{"compound": "a-InGaZnO4 (low density, 4.75 g/cc)", "system": "O atom (bonded to 3 In at 2.04 to 2.13 Å) (the higher in coupling of 2 such), sample 4, generated by quenching, no defect introduced", "method": "r2SCAN with semicore states", "remark": "such values missed their lab check; a learned potential made the glass", "quadrupole coupling C_Q of ¹⁷O [MHz]": 5.16}
{"compound": "hexagonal La2O3", "system": "interstitial Zr diffusion, path: the lowest for long-range travel within one plane, charge +4", "method": "HSE06", "remark": "not checked against measurements", "lowest principal value of the saddle's elastic dipole less the ground state's orientation average (positive if it expands the crystal) [eV]": -0.9, "middle principal value of the saddle's elastic dipole less the ground state's orientation average (positive if it expands the crystal) [eV]": 7.0, "highest principal value of the saddle's elastic dipole less the ground state's orientation average (positive if it expands the crystal) [eV]": 9.2}
{"compound": "one Mg atom on free-standing monolayer 1H-WSe2 with one Se vacancy in the upper face", "method": "HSE06+rVV10 on r2SCAN+rVV10 geometries", "remark": "the same calculation in r2SCAN+rVV10 missed its lab check; the top is a crossing of two electronic states", "energy relative to the free atom (at the transition state for passing through) [eV]": 2.90, "energy relative to an adatom on the pristine sheet (at the transition state for passing through) [eV]": 3.20}
{"compound": "decomposition of adsorbed CCHCHCHCCHCHC to adsorbed CCHCHCHC and adsorbed CHCHC on Rh(111) with 4.0 preadsorbed N atoms per nm²", "system": "cell cross-section 1.01 nm^2", "method": "RPBE//rev-vdW-DF2", "remark": "not checked against measurements; the layer rearranges into a higher form than its reference, and a lower one may exist", "reaction energy (each species adsorbed separately) [eV]": -0.21}
{"compound": "Si(100)-(2×1), with one H on each dimer atom versus amorphous Si3N4 with 4.3 NH2 and 4.3 NH per nm²", "system": "initial uptake of SiH2I2 with no inhibitor, at 10 Pa precursor", "method": "transition-state theory on HSE06-D3(BJ)//r2SCAN+rVV10 (no better than guessing on published processes)", "remark": "r2SCAN+rVV10 missed its lab check on sticking probabilities; first steps on ideal surfaces, not a film's selectivity; one patch of a glass that a learned potential made; the limits are for a further step that takes 1 s or no time; the slab has a lower form; this approach missed its lab check on selectivity; uptake on H-terminated Si is rough", "lower limit of log10 of the uptake rate on H-terminated Si over that on Si3N4 (250 °C)": -13.7, "lower limit of log10 of the uptake rate on H-terminated Si over that on Si3N4 (400 °C)": -11.1, "lower limit of log10 of the uptake rate on H-terminated Si over that on Si3N4 (550 °C)": -8.8, "upper limit of log10 of the uptake rate on H-terminated Si over that on Si3N4 (250 °C)": -11.8, "upper limit of log10 of the uptake rate on H-terminated Si over that on Si3N4 (400 °C)": -9.6, "upper limit of log10 of the uptake rate on H-terminated Si over that on Si3N4 (550 °C)": -7.6}
{"compound": "polar Pca2₁ phase of Hf0.5Zr0.5O2 with 6.25 cat.% Ga and 6.25 cat.% Ta", "system": "zero external stress, one Hf14Zr14Ga2Ta2O64 SQS supercell, one domain, index 1 for the long axis and 3 for the polar axis, pointing along P relative to fluorite", "method": "r2SCAN", "remark": "not checked against measurements", "piezoelectric constant d33 [pm/V]": -1.8, "piezoelectric constant d31 [pm/V]": -7.6, "piezoelectric constant d32 [pm/V]": -2.0, "piezoelectric constant d15 [pm/V]": -6.2, "piezoelectric constant d24 [pm/V]": 9.6, "piezoelectric constant d33,f of a clamped film (along c) [pm/V]": -4.17}
{"compound": "amorphous InGaZnO_x (In/Ga/Zn molar ratio 1/2/1)", "system": "O atom (neighbours Ga at 1.83 Å (which has 3 O), Ga at 1.90 Å (4 O), Zn at 2.04 Å (4 O); 2.46 Å from the defect) at an O vacancy holding two H (charge 0; as two H on metals; the missing O was bonded to 1 In, 2 Ga and 1 Zn; nearest metals Ga at 1.8 Å, Ga at 2.1 Å, In at 2.1 Å, Zn at 2.6 Å and Zn at 3.6 Å)", "method": "LAK on r2SCAN geometries", "remark": "such values missed their lab check; a learned potential made the glass", "quadrupole coupling C_Q of ¹⁷O [MHz]": 4.78, "field-gradient asymmetry η": 0.44}
{"compound": "*CF3CHO → *CF3CO + *H over Ir(211)", "method": "r2SCAN+rVV10//rev-vdW-DF2", "remark": "not checked against measurements", "reaction energy (each species adsorbed separately) [eV]": -0.65}
{"compound": "CFI + Cl⁻ channel of DEA to gaseous CFClI", "method": "B2GP-PLYP-D3(BJ)//ωB97X-D3(BJ)", "remark": "not checked against measurements", "thermochemical threshold energy at 0 K [eV]": -0.76}
{"compound": "surface-hydroxylated anatase TiO2(001) (4.7 OH_t/nm²)", "system": "Cl atom (in Cl3Ti; bonded to Ti, and to Ti of the surface) of the adsorbed product of the step O-H* + TiCl4 → O-TiCl3* + HCl, θ = 0.78 nm⁻²", "method": "r2SCAN on r2SCAN+rVV10 geometries", "remark": "the real surface's full reconstruction is left out; the product may have lower forms", "Bader charge of Cl (ground state) [e]": -0.62, "Bader charge of Cl (with the core hole, counting its charge) [e]": 0.04, "adsorbate's gain of Bader electrons with the core hole (which overstates the charge transfer)": 0.23}
{"compound": "HfF4 in amorphous form", "system": "reaction HfBr* + F* + SiBr4(g) → HfBr2* + SiFBr3(g) at a top Hf atom (originally bonded to 6 F), 1.39 nm^2 surface supercell", "method": "RPBE//r2SCAN+rVV10", "remark": "not checked against measurements; one site of one small amorphous model", "reaction energy of the ligand's uptake [eV]": 0.05}
{"compound": "unsupported 8-cation-layer HfO2 (011) slab cleaved from the monoclinic P21/c phase", "system": "uncovered surfaces, 1×2 periodic cell", "method": "r2SCAN+rVV10", "remark": "this method missed its lab check", "change from the bulk in the spacing between cation layers 1 and 2 (counted from the surface, mean of both faces) [%]": -17.7, "change from the bulk in the spacing between cation layers 2 and 3 (counted from the surface, mean of both faces) [%]": 6.2, "change from the bulk in the spacing between cation layers 3 and 4 (counted from the surface, mean of both faces) [%]": -3.4, "change from the bulk in the spacing between cation layers 4 and 5 (counted from the surface, mean of both faces) [%]": 1.7}
{"compound": "5-atom Ir cluster on the bare AlN(10-10) surface", "system": "most stable cluster geometry obtained, surface reaction not included", "method": "PBEsol", "remark": "the same calculation in r2SCAN+rVV10 missed its lab check; a larger cell may hold a lower, longer shape", "binding energy per atom against isolated adatoms (positive if bound) [eV]": 1.71, "energy to detach one atom as an isolated adatom [eV]": 2.35, "energy per atom relative to the bulk metal [eV]": 2.15, "binding energy per atom against free atoms (positive if bound) [eV]": 6.23, "energy to split into adsorbed clusters of 3 and 2 atoms [eV]": 2.14}
{"compound": "hcp Ru Σ7 (0001) twist grain boundary containing Al", "system": "1 solute atom per 1.33 nm²", "method": "PBEsol", "remark": "the same calculation in r2SCAN missed its lab check", "segregation energy from a substitutional site in bulk Ru (negative if bound) (most stable site) [eV]": -0.58}
{"compound": "bare Cu(111)", "system": "reaction [C2F3O2]* + HfCp(NMe2)3 → NMe2* + [C2F3O2]Hf(C5H5)(NMe2)2* (HfCp(NMe2)3 = (cyclopentadienyl)tris(dimethylamido)hafnium) at a full inhibitor layer of CF3COOH (bound by CF3COOH → C2O2F3* + ½ H2; 6.1 per nm²), less one molecule per cell,, 1.48 nm² cell, gas at 10 Pa", "method": "transition-state theory on r2SCAN+rVV10", "remark": "not checked against measurements; from a constrained structure, not a true saddle; the adsorbed precursor is ionized, so this holds only at about one per cell; with estimated vibrations", "log10 of the prefactor of the reaction from the adsorbed state in s⁻¹ (250 °C)": 12.7, "log10 of the rate constant of the reaction from the adsorbed state in s⁻¹ (250 °C)": -3.6}
{"compound": "4H-SiC", "space_group": "P63mc", "system": "Al on Si's site next to interstitial O, 4H polytype, charge 0, spin 1/2, on the quasi-cubic site of Si, about Cs symmetry, nucleus: Si with 1 O at 1.67 Å and 3 C at 1.83 to 1.85 Å, 2.63 Å from the atom with the most spin", "method": "DD-PBE0 on HSE06 geometries", "net spin on the atom (in its Voronoi cell) [electrons]": 0.015}
{"compound": "GaN", "system": "Ta interstitial defect, most stable geometry for each charge state", "method": "HSE06", "remark": "the same atoms are lower as another defect; it may have changed its form; not checked against measurements", "change in formation energy at -2% biaxial strain in the (001) plane (charge +2, Fermi level at the valence band top) [meV]": 844}
{"compound": "ZnEt2 adsorbed on bare C54-TiSi2(001)", "system": "molecular adsorbate, areal density 0.64 nm⁻²", "method": "r2SCAN+rVV10", "remark": "the thin slab distorts; the surface is metastable, as it has a lower form", "deformation energy of the surface [eV]": 0.36, "deformation energy of the adsorbate [eV]": 0.82, "interaction energy of the deformed adsorbate and surface [eV]": -3.50, "nonlocal dispersion term of the adsorption energy [eV]": -0.49}
{"compound": "α-quartz SiO2", "space_group": "P3221", "system": "F on O's site next to a vacancy of O, charge +1, atom: O with 2 Si at 1.60 to 1.65 Å, 2.4 Å from the defect", "method": "HSE06 ΔSCF on r2SCAN geometries", "remark": "such values missed their lab check", "core-level O 1s binding-energy shift (relative to the perfect crystal) [eV]": 1.26}
{"compound": "clean (2×1)-reconstructed Si0.5Ge0.5(001) under −2.0% epitaxial strain, matched to Si", "system": "reaction AsH3(g) → AsH2* + H* (dissociative adsorption; AsH2 goes to the Ge atom and H to the Si atom) at the two atoms of one dimer (bare Si and bare Ge), periodic surface cell, 2.36 nm²", "method": "RPBE//r2SCAN+rVV10", "remark": "not checked against measurements; one random arrangement of the alloy; the adsorbed state is at another site", "adsorption energy before reaction (negative if bound) [eV]": -0.43}
{"compound": "the aqueous cleavage of the Y-O bond of Y(OH)2(H2O)-OSi(OH)3 (a cluster model of a silicate of Y) by HF", "system": "3 further explicit waters, etchant at 1 mol/L, a path on which the metal first binds the new group", "method": "LC-ωPBE-D3(BJ)/SMD//B3LYP-D4", "remark": "this method missed its lab check; the metal has fewer neighbors than in many solids, so may react far more easily than its film; the metal may hold too few waters; ωB97M-V's barriers on metals are below measured ones; forms with a further bridge, which can be much lower, were left out", "Gibbs energy barrier at 25 °C (largest rise from the reactants or any minimum reached first) [kJ/mol]": 42.9, "log10 of the Eyring rate per bond in s⁻¹ (25 °C, 1 mol/L of etchant)": 5.3}
{"compound": "polar dissociation of an isolated Pd(PF3)3 molecule to Pd(PF3)2⁺ and PF3⁻ by electron impact", "method": "ωB97M-V//ωB97X-D3(BJ)", "remark": "not checked against measurements", "thermochemical threshold energy at 0 K [eV]": 9.66}
{"compound": "Ga in place of Al at the 180° domain wall on (21-30) in wurtzite AlN", "system": "an IDB* with a kink every 2½ cells, whose step moves those kinks, charge 0, one defect per 123 Å² of wall", "method": "HSE06 on r2SCAN+rVV10 geometries", "remark": "not checked against measurements", "barrier for the wall to step through the defect (easier direction) [eV]": 1.486, "barrier for the wall to step through the defect (harder direction) [eV]": 1.487, "highest overall climb for the wall to pass the defect (easier direction) [eV]": 1.610, "highest overall climb for the wall to pass the defect (harder direction) [eV]": 1.611, "barrier for the same area of wall without the defect [eV]": 1.497}
{"compound": "the gas-phase dissociation CHCl3 → CHCl2 + Cl", "method": "ωB97M-V//ωB97X-D3(BJ)", "remark": "not checked against measurements", "bond dissociation energy at 0 K [eV]": 3.16}